Simulation summary

With r²SCAN, we obtain for V_O near the a-Y2O3/a-SiO2 interface (4.3 Å into the amorphous SiO2 from interface 1, at a site bonded to 2 Si) (remark: one site in one model; not converged with the cell's size; the same calculation in HSE06 missed its lab check) a transition level above valence band of amorphous Y2O3 (+2/0) of 0.92 eV.